Simulation summary

formula & symmetry & system & functional & remark & result \\
\hline
low-density amorphous InGaZnO$_{4}$ (5.24 g/cm³) & - & Ga atom (with a share of the trapped electrons; neighbours O at 1.86, 1.87 and 1.91 Å; nearest metal In at 2.64 Å; 2.85 Å from the defect) at interstitial H (charge -1; as a hydroxyl; nearest metals Zn at 2.7 Å, In at 2.8 Å, Ga at 2.8 Å, In at 3.0 Å and Zn at 3.1 Å) & HSE06 ΔSCF on r2SCAN geometries & not checked against measurements; a learned potential made the glass; metals trap two of the electrons, and in HSE06 such forms are almost never as stable as charge +1; includes a lasting rearrangement of the glass; without the cell's charged background, about 0.2 eV higher per unit of positive charge & core-level Ga 2p binding-energy shift (relative to its element's mean in the defect-free film) -0.61 eV \\
amorphous In-Ga mixed oxide with a molar In-to-Ga ratio of 3:1 & - & Ga atom (neighbours O at 1.80, 1.85 and 1.88 Å; H at 1.58 Å; nearest metal In at 2.99 Å; 1.58 Å from the defect) at an O vacancy holding one H (charge -1; as H on metal; the missing O was bonded to 1 In and 2 Ga; nearest metals Ga at 1.8 Å, In at 2.0 Å, Ga at 2.7 Å, Ga at 3.0 Å and Ga at 3.5 Å) & HSE06 ΔSCF on r2SCAN geometries & not checked against measurements; a learned potential made the glass; it may ionize in a larger cell; metals trap two of the electrons, and in HSE06 such forms are almost never as stable as charge +1; without the cell's charged background, about 0.2 eV higher per unit of positive charge & core-level Ga 2p binding-energy shift (relative to its element's mean in the defect-free film) -0.25 eV \\
CuAu-I ordered InGaAs$_{2}$ & - & complex of hydrogen in an interstitial position and a carbon dopant on an arsenic site, In and Ga in alternate (001) planes (the real alloy is mostly random), charge 0, atom: Ga with 1 C at 2.00 Å and 3 As at 2.48 to 2.54 Å, 2.0 Å from the defect & HSE06 ΔSCF on r2SCAN geometries & such values missed their lab check, which had only other elements; one k-point can split like atoms by about 0.3 eV & core-level Ga 2p binding-energy shift (relative to the perfect crystal) -0.28 eV \\
amorphous indium gallium zinc oxide with an atomic ratio of In:Ga:Zn = 2:3:1 & - & Ga atom (neighbours O at 1.78, 1.85 and 1.90 Å; H at 1.59 Å; nearest metal In at 3.08 Å; 1.59 Å from the defect) at an O vacancy holding one H (charge -1; as H on metal; the missing O was bonded to 2 In and 1 Ga; nearest metals Ga at 1.8 Å, In at 2.2 Å, In at 2.2 Å, Ga at 3.4 Å and In at 3.5 Å) & r2SCAN ΔSCF & not checked against measurements; a learned potential made the glass; it may ionize in a larger cell; metals trap two of the electrons, and in HSE06 such forms are almost never as stable as charge +1; includes a lasting rearrangement of the glass; without the cell's charged background, about 0.2 eV higher per unit of positive charge & core-level Ga 2p binding-energy shift (relative to its element's mean in the defect-free film) 0.34 eV \\
HfO$_{2}$/GaAs(001) stack (Ga-terminated substrate) & - & Ga atom (bonded to 4 As at 2.44 to 2.48 Å; 6.2 Å into the GaAs from the interface) in a stack & PBEsol ΔSCF on HSE06 geometries & atoms' shifts narrowly missed their lab check; one small model of the interface & core-level Ga 2p binding-energy shift (relative to the mean line inside the GaAs) 0.01 eV; initial-state part of the Ga 2p shift (relative to the mean line inside the GaAs) 0.01 eV; final-state (screening) part of the Ga 2p shift (relative to the mean line inside the GaAs) 0.00 eV \\
amorphous Al$_{2}$O$_{3}$ film on a β-Ga$_{2}$O$_{3}$(-201) substrate & - & Ga atom (bonded to 3 O at 1.78 to 1.81 Å and 1 F at 1.95 Å; bonded to the added F; 0.5 Å into the β-Ga2O3 from the interface) at an O vacancy with added F (charge +1; 1.1 Å into the β-Ga2O3 from the interface) in a stack & HSE06 ΔSCF & atoms' shifts narrowly missed their lab check; one small model of the interface; the glass has partly ordered & core-level Ga 2p binding-energy shift (relative to the mean line inside the β-Ga2O3 without the defect) 0.92 eV \\
wurtzite gallium nitride & P6$_{3}$mc, No. 186 & complex of a boron dopant on a gallium site and an arsenic dopant on a nitrogen site, charge 0, atom: Ga with 3 N at 1.93 to 1.94 Å and 1 As at 2.28 Å, 2.3 Å from the defect & PBEsol ΔSCF on r2SCAN geometries & such values missed their lab check, which had only other elements & core-level Ga 2p binding-energy shift (relative to the perfect crystal) -0.18 eV \\
beta-gallium oxide & C2/m, No. 12 & complex of a gallium self-interstitial and a nitrogen dopant on an oxygen site, charge +2, on the Ga site with 4 O at 1.84 to 1.87 Å and the O site with 3 Ga at 1.84 to 1.94 Å, atom: Ga with 1 N at 1.81 Å, 3 O at 1.85 to 1.90 Å and 1 Ga at 2.53 Å, part of the defect & r2SCAN ΔSCF & such values missed their lab check, which had only other elements & core-level Ga 2p binding-energy shift (relative to the mean over Ga's sites in the perfect crystal) 0.93 eV; initial-state part of the Ga 2p shift (relative to the mean over Ga's sites in the perfect crystal) 1.26 eV; final-state (screening) part of the Ga 2p shift (relative to the mean over Ga's sites in the perfect crystal) -0.33 eV \\
c-silicon & - & complex of selenium on a lattice site and gallium on a lattice site, charge +1, atom: Ga with 3 Si at 2.37 Å and 1 Se at 2.65 Å, part of the defect & PBEsol ΔSCF on r2SCAN geometries & such values missed their lab check, which had only other elements; one k-point can split like atoms by about 0.3 eV & core-level Ga 2p binding-energy shift (relative to Ga on Si's site at charge -1) 1.21 eV \\
amorphous Ga-Zn mixed oxide with a molar Ga-to-Zn ratio of 1:2 & - & Ga atom (neighbours O at 1.87, 1.88 and 1.91 Å; H at 1.52 Å; nearest metal Ga at 3.01 Å; 1.52 Å from the defect) at interstitial H (charge -1; as H on metal; nearest metals Ga at 1.5 Å, Zn at 2.2 Å, Zn at 2.3 Å, Zn at 2.9 Å and Zn at 3.4 Å) & LAK ΔSCF on r2SCAN geometries & not checked against measurements; a learned potential made the glass; usually not the lowest form at this charge; without the cell's charged background, about 0.2 eV higher per unit of positive charge & core-level Ga 2p binding-energy shift (relative to its element's mean in the defect-free film) -0.14 eV \\
amorphous indium gallium zinc oxide with an atomic ratio of In:Ga:Zn = 1:3:6 & - & Ga atom (with a share of the trapped electrons; neighbours O at 1.82, 1.85 and 1.91 Å; nearest metal Zn at 2.59 Å; 1.65 Å from the defect) at an O vacancy (charge 0; the missing O was bonded to 2 Ga and 2 Zn; nearest metals Ga at 1.4 Å, Ga at 1.6 Å, Zn at 2.1 Å, Zn at 2.5 Å and Zn at 3.3 Å) & r2SCAN ΔSCF & not checked against measurements; a learned potential made the glass & core-level Ga 2p binding-energy shift (relative to its element's mean in the defect-free film) -0.55 eV \\
amorphous In-Ga-Zn oxide (In:Ga:Zn = 4:2:3) & - & Ga atom (neighbours O at 1.84, 1.86 and 1.89 Å; H at 1.52 Å; nearest metal In at 3.05 Å; 1.52 Å from the defect) at an O vacancy holding one H (charge -1; as H on metal; the missing O was bonded to 2 In and 2 Ga; nearest metals In at 1.5 Å, Zn at 1.7 Å, In at 2.3 Å, Ga at 2.8 Å and Ga at 3.7 Å) & HSE06 ΔSCF on r2SCAN geometries & not checked against measurements; a learned potential made the glass; metals trap two of the electrons, and in HSE06 such forms are almost never as stable as charge +1; without the cell's charged background, about 0.2 eV higher per unit of positive charge & core-level Ga 2p binding-energy shift (relative to its element's mean in the defect-free film) -0.10 eV \\